Calculated properties

| Formula | System | Theory | Remark | Result |
|---|---|---|---|---|
| cleavage of the Si–Ge bond by aqueous F⁻ in the SiH<sub>2</sub>(GeH<sub>3</sub>)-GeH<sub>3</sub> cluster model of SiGe | plus 3 explicit H2O, etchant conc. 1 M, proceeding associatively | LC-ωPBE-D3(BJ)/SMD//B3LYP-D4 | this method missed its lab check; ωB97M-V's barriers for Ge and SiGe are far above those from measured etch rates | maximum Gibbs energy rise from the reactants or any minimum to a later transition state at 25 °C 101.3 kJ mol⁻¹; log10 of the reaction rate per bond in 1/s from the Eyring equation at 25 °C with 1 M etchant -5.0 |
| the aqueous cleavage of the Ga-O bond of Ga(OH)2(H2O)-OSn(OH)3 (a cluster model of an oxide of In, Ga, Zn or Sn, such as IGZO or ITO) by HCl | 3 further explicit waters, etchant at 1 mol/L, its parts already together, a path on which the metal first binds the new group | ωB97M-V/C-PCM//B3LYP-D4 | this method missed its lab check; the vibrations don't confirm a saddle; the metal has fewer neighbors than in many solids, so may react far more easily than its film; the metal may hold too few waters; ωB97M-V's barriers on metals are below measured ones; forms with a further bridge, which can be much lower, were left out | maximum Gibbs energy rise from the reactants or any minimum to a later transition state at 25 °C 20.0 kJ mol⁻¹; log10 of the reaction rate per bond in 1/s from the Eyring equation at 25 °C with the preassociated etchant complex at 1 M 9.3 |
| aqueous reaction of water with the SiO<sub>2</sub> model cluster Si(OSiH<sub>3</sub>)(OH)<sub>2</sub>-OSiH<sub>3</sub> that breaks the Si–O bond | model with 3 extra explicit waters, reacting associatively in pure water | ωB97M-V/C-PCM//B3LYP-D4 | this method missed its lab check | maximum Gibbs energy rise from the reactants or any minimum to a later transition state at 25 °C 96.2 kJ mol⁻¹; log10 of the per-bond transition state theory rate in s⁻¹ at 25 °C in pure H2O -4.1 |
| the aqueous cleavage of the Ga-P bond of Ga(OH)2(H2O)-PH2 (a cluster model of GaP) by OH⁻ | no further explicit waters, etchant at 1 mol/L, an alternative to the lowest path found, hydrolysis | LC-ωPBE-D3(BJ)/SMD//B3LYP-D4 | this method missed its lab check; the metal has fewer neighbors than in many solids, so may react far more easily than its film; the metal may hold too few waters; with so few waters the separated reactants lie too high, so the etchant seems too reactive; ωB97M-V's barriers on metals are below measured ones | maximum Gibbs energy rise from the reactants or any minimum to a later transition state at 25 °C 112.8 kJ mol⁻¹ |
| the aqueous cleavage of the Si-O bond of Si(OH)F2-OSiH3 (a cluster model of SiO2) by NH2O⁻ | 3 further explicit waters, etchant at 1 mol/L, associative path | ωB97M-V/C-PCM//B3LYP-D4 | this method missed its lab check | maximum Gibbs energy rise from the reactants or any minimum to a later transition state at 25 °C 77.1 kJ mol⁻¹; log10 of the reaction rate per bond in 1/s from the Eyring equation at 25 °C with 1 M etchant -0.7 |
| cleavage of the Ge–Si bond by aqueous F⁻ in the GeHF<sub>2</sub>-SiH<sub>3</sub> cluster model of SiGe | plus 3 explicit H2O, etchant conc. 1 M, proceeding associatively | r²SCAN-D4/SMD//B3LYP-D4 | this method missed its lab check; B3LYP-D4 and ωB97M-V disagree, so the saddle may be misplaced; ωB97M-V's barriers for Ge and SiGe are far above those from measured etch rates | maximum Gibbs energy rise from the reactants or any minimum to a later transition state at 25 °C 136.2 kJ mol⁻¹; log10 of the reaction rate per bond in 1/s from the Eyring equation at 25 °C with 1 M etchant -11.1 |
| the aqueous oxidation of the Ge-Ge bond of Ge(GeH3)2F-GeH3 (a cluster model of germanium) by peracetic acid | 3 further explicit waters, etchant at 1 mol/L, one-step oxidation | r²SCAN-D4/SMD//B3LYP-D4 | this method missed its lab check; ωB97M-V's barriers for Ge and SiGe are far above those from measured etch rates | maximum Gibbs energy rise from the reactants or any minimum to a later transition state at 25 °C 77.5 kJ mol⁻¹; log10 of the reaction rate per bond in 1/s from the Eyring equation at 25 °C with 1 M etchant -0.8 |
| aqueous oxidation of the Si-H bond of Si(SiH3)(PH2)(OH)-H (a cluster model of silicon with phosphorus) by H2O2 | alternative path (not the lowest found) via multi-step oxidation, 3 extra explicit waters, 1 M etchant | DLPNO-CCSD(T)/CBS//B3LYP-D4 plus ωB97M-V/SMD solvation | this method missed its lab check | maximum Gibbs energy rise from the reactants or any minimum to a later transition state at 25 °C 125.5 kJ mol⁻¹ |
| the aqueous cleavage of the Si-O bond of Si(OSiH3)3-OH (a cluster model of SiO2) by H3PO4 | 3 further explicit waters, etchant at 1 mol/L, associative path | r²SCAN-D4/SMD//B3LYP-D4 | this method missed its lab check | maximum Gibbs energy rise from the reactants or any minimum to a later transition state at 25 °C 60.1 kJ mol⁻¹; log10 of the reaction rate per bond in 1/s from the Eyring equation at 25 °C with 1 M etchant 2.3 |
| ethylenediamine-assisted reaction Si(OSiH<sub>3</sub>)<sub>2</sub>(OH)-OSiH<sub>3</sub> + H2O (aq, Si-O cleavage, SiO<sub>2</sub> cluster model) | microsolvated by 3 extra waters, 1 mol/L etchant, associative route, not the most favorable path found | ωB97M-V/SMD//B3LYP-D4 | this method missed its lab check | maximum Gibbs energy rise from the reactants or any minimum to a later transition state at 25 °C 56.2 kJ mol⁻¹ |
| hydrolytic Si–N scission by liquid H2O in a Si(NH<sub>2</sub>)<sub>2</sub>(OH)-NH<sub>2</sub> cluster representing silicon nitride | alternative associative route rather than the lowest found, in neat water with 3 additional explicit waters | r²SCAN-D4/SMD//B3LYP-D4 | this method missed its lab check; ωB97M-V's Si-N barriers are far below those from measured etch rates | maximum Gibbs energy rise from the reactants or any minimum to a later transition state at 25 °C 43.9 kJ mol⁻¹ |
| reaction of HBr with GaCl<sub>2</sub>(H<sub>2</sub>O)–SbH<sub>2</sub> (model compound for GaSb) that cleaves the Ga–Sb linkage in aqueous solution | via initial addition of the incoming ligand to the metal, 1 M etchant as a preformed complex, 3 added explicit waters | LC-ωPBE-D3(BJ)/SMD//B3LYP-D4 | this method missed its lab check; the metal has fewer neighbors than in many solids, so may react far more easily than its film; the metal may hold too few waters; ωB97M-V's barriers on metals are below measured ones | maximum Gibbs energy rise from the reactants or any minimum to a later transition state at 25 °C 60.6 kJ mol⁻¹; log10 of the reaction rate per bond in 1/s from the Eyring equation at 25 °C with the preassociated etchant complex at 1 M 2.2 |
| Ge(SiH<sub>3</sub>)F<sub>2</sub>-H + OH⁻ (aqueous Ge-H cleavage, SiGe cluster model) | microsolvated by 3 extra waters, 1 mol/L etchant, associative route, not the most favorable path found | LC-ωPBE-D3(BJ)/SMD//B3LYP-D4 | this method missed its lab check; rough, as a constrained structure stands in for a saddle; ωB97M-V's barriers for Ge and SiGe are far above those from measured etch rates | maximum Gibbs energy rise from the reactants or any minimum to a later transition state at 25 °C 138.7 kJ mol⁻¹ |
| the aqueous cleavage of the Si-N bond of SiF2-NH in the ring SiF2NH(SiH2NH)2 (a cluster model of silicon nitride) by acid hydrolysis with H3O⁺ | 3 further explicit waters, etchant at 1 mol/L, associative path | ωB97M-V/SMD//B3LYP-D4 | this method missed its lab check; ωB97M-V's Si-N barriers are far below those from measured etch rates | maximum Gibbs energy rise from the reactants or any minimum to a later transition state at 25 °C 58.4 kJ mol⁻¹; log10 of the reaction rate per bond in 1/s from the Eyring equation at 25 °C with 1 M etchant 2.6; decimal logarithm of the second-order Eyring rate coefficient per bond in dm³ mol⁻¹ s⁻¹ at 25 °C and infinite dilution 2.6 |
| SiH<sub>2</sub>(OH)-Si(GeH<sub>3</sub>)<sub>3</sub>/H2O etch reaction (SiGe cluster model, Si-Si bond breaking, aqueous) | model with 3 extra explicit waters, reacting directly in pure water without forming an adduct | ωB97M-V/C-PCM//B3LYP-D4 | this method missed its lab check | maximum Gibbs energy rise from the reactants or any minimum to a later transition state at 25 °C 93.6 kJ mol⁻¹; log10 of the per-bond transition state theory rate in s⁻¹ at 25 °C in pure H2O -3.6 |
| the aqueous cleavage of the Si-N bond of Si(NH2)2F-NHSiH3 (a cluster model of silicon nitride) by acetic acid | 3 further explicit waters, etchant at 1 mol/L, an alternative to the lowest path found, associative path | ωB97M-V/C-PCM//B3LYP-D4 | this method missed its lab check; ωB97M-V's Si-N barriers are far below those from measured etch rates | maximum Gibbs energy rise from the reactants or any minimum to a later transition state at 25 °C 54.2 kJ mol⁻¹ |